| Compound | Case | Theory | Remark | Δz between the facing atomic planes of layers 1 and 2 (bottom layer = 1) [Å] | Δz between the facing atomic planes of layers 2 and 3 (bottom layer = 1) [Å] | Δz between the facing atomic planes of layers 3 and 4 (bottom layer = 1) [Å] | Δz between the facing atomic planes of layers 4 and 5 (bottom layer = 1) [Å] |
|---|---|---|---|---|---|---|---|
| a 5-layer stack of BN in Ab Bc Ca Bc Ab stacking | sites lettered from the bottom, anions in capitals | optB86b-vdW | not checked against measurements | 3.258 | 3.250 | 3.250 | 3.258 |